Relaxed structures from a DFT study of MgZnO2 (Pmc21) with Hf on 6.25% of the Zn sites (1.3×10²¹ cm⁻³); ordered alloy, periodic array of neutral dopants, at the undoped r2SCAN lattice

They can include metastable forms, forms that only their symmetry keeps from distorting, and reference structures, such as a clean host or a free molecule. Many lattices were held, and may come from another functional.

A doped cell (1 Hf, 16 Mg, 32 O and 15 Zn atoms), relaxed in r2SCAN on the undoped crystal's lattice:
64
Lattice="6.5291 5.614 5.1527 -6.5291 -5.614 5.1527 6.5291 -5.614 -5.1527" pbc="T T T"
Zn 4.778 -3.697 -2.633
Mg 3.24 -6.575 -2.539
Hf 8.162 -3.751 -2.376
O 6.424 -4.744 -2.126
O 3.255 -4.69 -1.967
O 8.163 -3.905 -0.361
Mg 0.015 -4.654 0.001
Mg 3.252 -4.654 0.001
Mg 6.451 -4.723 -0.033
Zn 1.633 -1.887 -0.035
Zn 4.942 -1.872 0.004
Zn 1.633 -7.413 0.186
O 1.633 -3.75 0.598
O 4.89 -3.758 0.567
Zn 8.162 -2.126 0.612
O -0.003 -0.951 0.566
O 3.269 -0.952 0.566
O 6.545 -0.903 0.604
O 9.779 -0.903 0.604
O 1.633 -9.432 0.71
O -0.06 -6.495 0.658
O 3.326 -6.495 0.658
Mg -0.044 -1.046 2.512
Mg 3.31 -1.047 2.512
Zn 5.016 1.917 2.52
Mg -0.049 -6.474 2.606
Mg 3.314 -6.474 2.606
Zn -1.702 -3.744 2.567
Zn 1.633 -3.715 2.581
Zn 4.968 -3.743 2.568
Zn 8.162 -3.603 2.573
Mg 6.555 -0.961 2.613
Zn 8.162 1.86 2.563
O 1.632 -7.424 2.912
O 3.37 0.869 3.026
O 1.633 -1.808 3.15
O -1.63 -7.469 3.163
O -3.293 -4.704 3.211
O 6.558 -4.705 3.209
O -0.013 -4.624 3.183
O 3.279 -4.624 3.183
O -1.654 -1.869 3.167
O 4.92 -1.869 3.167
O 6.54 0.924 3.186
O 8.162 -1.712 3.431
Mg 0.017 -4.656 5.146
Mg 3.25 -4.656 5.146
Zn -1.644 -1.874 5.146
Zn 1.633 -1.858 5.148
Zn 4.91 -1.874 5.146
Mg 3.345 0.89 5.119
Mg -3.248 -4.687 5.155
Mg 6.515 -4.687 5.153
Zn 4.853 3.742 5.157
O -1.627 -3.754 5.715
O 4.893 -3.754 5.714
O 1.634 -3.734 5.731
O 4.906 1.856 5.72
O -0.005 -0.933 5.759
O 3.271 -0.933 5.76
Mg 0.015 -0.942 7.736
Mg 3.25 -0.941 7.737
O -1.634 -1.855 8.315
O 1.632 -1.879 8.294
